Computed values

orthorhombic CdGeSe3 (space group C222) by r²SCAN+rVV10 → average volume per atom 27.2 Å³ per atom
monoclinic ordered ZnSb1.5As0.5 (space group P21/c), temperature: 300 by r²SCAN → c-axis lattice thermal conductivity at 300 K from the Boltzmann transport equation with r2SCAN 7.39 W/mK
orthorhombic Pr4BiPdSe3 (space group Amm2), (120) surface plane by r²SCAN+rVV10 → surface formation energy 0.75 J m⁻²
triclinic KPOF5 (space group P-1) by r²SCAN+rVV10 → ρ_calc 2.92 g/cc, E_hull (compound itself excluded from the hull) 106 meV per atom, atomisation energy per atom 4.18 eV per atom